First-principles data

[r²SCAN+rVV10] C13H11N (Pc): zz component of the N electric-field-gradient tensor in its principal axis system = -9.56 ×10²¹ V/m², nitrogen electric field gradient (EFG) asymmetry parameter = 0.30, unsigned quadrupole coupling constant (QCC) of N = 4.72 MHz, highest zero-field quadrupole resonance frequency of the N nuclei = 3.90 MHz
[r²SCAN+rVV10] Fr2Pd3US6 (Fmmm): magnetic moment per atom = 0.17 μB/atom